DFT results

YInGa₂N₄ (I4̄, No. 82) was studied in PET-OMat-S+D3(BJ) (machine-learned potential), where its lowest optical-branch frequency at the BZ center (negative for an imaginary mode) equals 139.6 cm^-1.